First-principles data

| crystal | case | theory | remark | result |
|---|---|---|---|---|
| a-GaZnO (Ga:Zn = 1:2) | Zn atom (bonded to 4 O; 3.20 Å from the defect) at an O vacancy (charge +2; the missing O was bonded to 2 Ga and 2 Zn; nearest metals Zn at 2.1 Å, Ga at 2.5 Å, Ga at 2.6 Å, Ga at 2.6 Å and Zn at 2.7 Å) | r²SCAN | such values missed their lab check; a learned potential made the glass | ⁶⁷Zn NQCC (C_Q) 15.8 MHz; electric field gradient asymmetry parameter 0.80 |
| a-GaZnO (Ga:Zn = 1:5) | Zn atom (bonded to 5 O; to 4 O without the defect; 3.62 Å from the defect) at an O vacancy with one H 2.8 Å away (charge -1; as H on metal; the missing O was bonded to 1 Ga and 2 Zn; the metals nearest to the vacant site are Zn at 1.5 Å, Ga at 1.6 Å, Zn at 1.9 Å, Zn at 3.2 Å and Zn at 3.5 Å) | r²SCAN | such values missed their lab check; a learned potential made the glass; metals trap two of the electrons, and in HSE06 such forms are almost never as stable as charge +1; the sign means little, as η is near 1 | ⁶⁷Zn NQCC (C_Q) 19.1 MHz; electric field gradient asymmetry parameter 0.93 |
| amorphous Ga-Zn oxide (Ga:Zn = 1:1) | Zn atom (bonded to 4 O; 2.22 Å from the defect) at interstitial H (charge +1; as a hydroxyl; nearest metals Zn at 2.2 Å, Ga at 2.3 Å, Zn at 2.4 Å, Zn at 2.6 Å and Ga at 2.6 Å) | LAK on r²SCAN geometries | such values missed their lab check; a learned potential made the glass; the sign means little, as η is near 1 | ⁶⁷Zn NQCC (C_Q) 18.3 MHz |